First-principles data

- orthorhombic RuWCN (Amm2): DFT-r2SCAN density of states within about 0.2 eV of the Fermi energy 0.373 states/eV per atom